Computed values

bare TiN(100), reaction [CH3O3S]* + Ru(tmm)(CO)3 → [CH3O3S]Ru(tmm)(CO)2* + CO (Ru(tmm)(CO)3 = tricarbonyl(trimethylenemethane)ruthenium) at a full inhibitor layer of methanesulfonic acid (bound by MeSO3H → CH3SO3* + ½ H2; 5.6 per nm²), 1.78 nm² cell, gas at 10 Pa | transition-state theory on rev-vdW-DF2//r2SCAN+rVV10 (remark: not checked against measurements; with estimated vibrations) | log10 of the reverse rate constant in s⁻¹ (250 °C): 8.2 | Arrhenius activation energy of desorption of the gaseous product (250 °C): 0.16 eV | log10 of the rate constant of desorption of the gaseous product in s⁻¹ (250 °C): 12.5 | log10 of the reaction probability per collision (250 °C): -21.5
bare tungsten(110), reaction C8H20NSi* → CH2* + C7H18NSi* at a full inhibitor layer of (tert-butyl)(dimethylamino)dimethylsilane (bound by SiMe2(tBu)(NMe2) → SiC8H20N* + ½ H2; 2.0 per nm²), 1.48 nm² cell | transition-state theory on r2SCAN+rVV10 (remark: this method missed its lab check on layers' densities and losses; the products may lie far above their lowest places; with estimated vibrations) | log10 of the reverse rate constant in s⁻¹ (250 °C): 6.9
bare molybdenum(110), reaction C3H9Si* → CH3* + C2H6Si* at a full inhibitor layer of (diethylamino)trimethylsilane (bound by SiMe3(NEt2) → C4H10N* + SiC3H9*; 1.3 per nm²), 1.54 nm² cell | transition-state theory on optB88-vdW//r2SCAN+rVV10 (remark: r2SCAN+rVV10 missed its lab check on layers' densities and losses; the products may lie far above their lowest places; with estimated vibrations) | log10 of the reverse rate constant in s⁻¹ (250 °C): 9.1
bare NiSi(010), in the setting Pnma, whose b is the shortest axis, reaction C5H14NSi* → CH2* + C4H12NSi* at a full inhibitor layer of (dimethylamino)trimethylsilane (bound by SiMe3(NMe2) → SiC5H14N* + ½ H2; 0.9 per nm²), 1.13 nm² cell | transition-state theory on rev-vdW-DF2//r2SCAN+rVV10 (remark: r2SCAN+rVV10 missed its lab check on layers' densities and losses; the products may lie far above their lowest places; the slab has a lower form; with estimated vibrations) | log10 of the reverse rate constant in s⁻¹ (250 °C): 4.5
bare cobalt(0001), reaction CoCp2 → C10H9Co* + H* (by C-H scission; CoCp2 = bis(cyclopentadienyl)cobalt) at a full inhibitor layer of butanethiol (bound by BuSH → C4H9S* + ½ H2; 6.1 per nm²), less one molecule per cell,, 1.47 nm² cell, gas at 10 Pa | transition-state theory on optB88-vdW//r2SCAN+rVV10 (remark: not checked against measurements; a higher saddle may lie on the way; an unconfirmed saddle; with estimated vibrations) | log10 of the reverse rate constant in s⁻¹ (250 °C): 7.6 | log10 of the reaction probability per collision (250 °C): -13.1
amorphous Si<sub>3</sub>N<sub>4</sub> with 4.3×10¹⁴ cm⁻² NH<sub>2</sub> and 4.3×10¹⁴ cm⁻² NH, reaction NH2* + ethanedithiol → C2H5S2* + NH3 (ethanedithiol = 1,2-ethanedithiol), 1.16 nm² cell, gas at 10 Pa | transition-state theory on HSE06-D3(BJ)//r2SCAN+rVV10 (remark: r2SCAN+rVV10 missed its lab check on sticking probabilities; its edge-sharing tetrahedra may be unusually reactive; one patch of a glass that a learned potential made; the saddle covers only part of the step; the slab has a lower form) | log10 of the reverse rate constant in s⁻¹ (250 °C): 1.9
amorphous TiO<sub>2</sub> slab with a coverage of 4.1 OH nm⁻², holding the O-Ru(PhEt)(Et-chd·H)* complex from addition of Ru(PhEt)(Et-chd) to O-H*, reaction Ru(PhEt)(Et-chd·H)* + H2 → RuH(PhEt)(Et-chd·H)* + H* (with that H on an atom that held the fragment), 1.46 nm² cell, gas at 10 Pa | transition-state theory on HSE06-D3(BJ)//r2SCAN+rVV10 (remark: not checked against measurements; a lower path may exist; a product has no bond to the surface, and might desorb; one patch of a glass that a learned potential made; other bonds change too; the precursor's own reaction is doubtful; with estimated vibrations) | log10 of the reverse rate constant in s⁻¹ (250 °C): 0.8
a-HfO<sub>2</sub> (6.7 OH/nm²), reaction OH* + toluidine → C7H8N* + H2O (toluidine = p-toluidine), 1.19 nm² cell, gas at 10 Pa | transition-state theory on rev-vdW-DF2//r2SCAN+rVV10 (remark: this method missed its lab check on sticking probabilities; one patch of a glass that a learned potential made) | log10 of the reverse rate constant in s⁻¹ (250 °C): 13.0 | log10 of the reaction probability per collision (250 °C): -7.5